Calculated properties

Task: estimate the r2SCAN+rVV10//rev-vdW-DF2 result for CH2C(O)CC(C)O adsorbed on Mo(321) (remark: the same calculation in rev-vdW-DF2 missed its lab check).
Answer: energy of formation from CH4(g), H2O(g) and H2(g) 3.84 eV

Task: estimate the r2SCAN+rVV10//rev-vdW-DF2 result for Ru(10-15) with adsorbed CH3O (remark: the same calculation in rev-vdW-DF2 missed its lab check).
Answer: energy of formation from CH4(g), H2O(g) and H2(g) -0.05 eV

Task: estimate the HSE result for N occupying the oxygen site in a-InGaZnO4 (mean over 5 sites with 1 In + 1 Ga + 2 Zn around the defect's anion, Fermi level at the conduction band minimum, against ½N2 and ½O2) (remark: a learned potential made the glass; not checked against measurements, and a related check on crystals missed).
Answer: energy of formation for charge state -1 3.87 eV